DFT results

DFT-PBE run on TaPbSe2 (P-6m2, #187), at 2 GPa finished: density of states within about 0.2 eV of the Fermi energy = 0.424 states/eV per atom, Fermi velocity averaged over the Fermi surface = 4.941 10⁵ m/s
r²SCAN+D4 run on BiSbS3 (C2, #5), +2% biaxial strain in the (001) plane finished: hole conductivity effective mass (directional harmonic mean) = 0.914 m_e, energy relative to the unstrained structure = 2.248 meV atom⁻¹, half-trace of the in-plane stress tensor (compression negative) = 0.671 GPa
PBE+rVV10L run on niobium disilicide (P6/mmm, #191) finished: E_f = -0.10 eV atom⁻¹; vs lab value: NbSi2 (P6222): formation enthalpy -32.1 kcal/mol (298 K)
DFT-PBE run on Co2HfGa2 (I4/mmm, #139) finished: density of states within about 0.2 eV of the Fermi energy = 0.509 states/eV per atom
r²SCAN+rVV10 run on FePtPdNi (P2/m, #10), +1.5% uniaxial strain along [100] finished: density of states within about 0.2 eV of the Fermi energy = 0.797 states/eV per atom, Fermi velocity averaged over the Fermi surface = 3.601 10⁵ m/s, DOS spin polarization near EF = -60.50 %, largest local magnetic moment (spin contribution) = 3.300 μB
DFT (LDA) run on VO2 (P42/mnm), on the lattice of NbO2 finished: net magnetization = 0.33 μ_B/atom
LAK run on BiSbSTe2, nanosheet (remark: doubtful) finished: IP = 6.18 eV
MEAM (force field) run on MnFeNi (I4mm, #107), +0.75% biaxial strain in the (001) plane finished: energy relative to the unstrained structure = 0.656 meV atom⁻¹, half-trace of the in-plane stress tensor (compression negative) = 1.183 GPa
DFT (LDA) run on GaAlSb2 (P3m1, #156), -4.5% biaxial strain in the (11-20) plane, other dimensions held finished: wavenumber of the lowest-lying optical phonon at the Brillouin zone centre (negative if imaginary) = 24.93 1/cm
DFT (LDA) run on Ti4Ta2CN (P-3m1, #164) finished: mean atomic volume = 13.4 Å3/atom
DFT-PBE run on AuAg9In2 (Cmmm, #65), +2.4% biaxial strain in the (001) plane finished: calculated energy band gap = 0.00 eV
DFT (LDA) run on Pd8Ge3Si (P-6m2, #187) (remark: doubtful: it includes the strain energy of another functional's geometry) finished: E_f = -0.45 eV atom⁻¹
MACE-MPA-0 (machine-learned potential) run on Ga3AlP3As (Cm, #8), +3% biaxial strain in the (010) plane finished: mean atomic volume = 22.4 Å3/atom
DFT (LDA) run on ThGeS (I4/mmm, #139) (remark: doubtful) finished: density of states within about 0.2 eV of the Fermi energy = 0.256 states/eV per atom
LDA (VWN) run on SiGe (I-4m2, #119) finished: density of states within about 0.2 eV of the Fermi energy = 0.365 states/eV per atom, Fermi velocity averaged over the Fermi surface = 13.13 10⁵ m/s
DFT-r2SCAN run on HgAlGaSe4 (I-4, #82) finished: me* = 0.18 m_e
DFT-PBEsol run on TaNbSe5 (I4mm, #107) finished: density = 4.077 g cm⁻³, mean distance to the closest neighbouring atom = 2.426 Å, lattice parameter a = 6.765 Å, cell length c = 11.90 Å, average Se-site bond length (2 nearest neighbors) = 2.448 Å
non-SCC DFTB (tight binding) run on SiO2 (P3121), at 9 GPa finished: H − H_rutile = 39.94 meV atom⁻¹
DFT-PBEsol run on HfZr3O8 (Pmm2, #25) finished: E_f = -3.57 eV atom⁻¹
HSE06@PBE run on As4S3Se3, nanosheet, on the lattice of Sb4S3Se3 (remark: doubtful) finished: electron affinity χ = 5.05 eV
DFT-PBE run on MgS (P3m1), -1% biaxial strain in the (0001) plane finished: energy relative to the unstrained structure = 1.481 meV atom⁻¹, half-trace of the in-plane stress tensor (compression negative) = -1.036 GPa
BLYP run on cubic BaFeO3 (Pm-3m), no spin finished: relative energy vs. the run started from ferromagnetic order = 1230 meV per Fe atom
DFT-PBE run on Li8NbO6 (R-3) (remark: doubtful) finished: density of states within about 0.4 eV of the Fermi energy = 0.311 states/eV per atom
PET-MAD-S 1.6 (machine-learned potential) run on tungsten trisulphide (P4/nmm, #129) finished: Hill shear modulus = 23.57 GPa, Young's modulus E in the Hill approximation = 59.96 GPa, c11 = 136.4 GPa, c12 = 85.33 GPa, c13 = 16.21 GPa, c33 = 29.65 GPa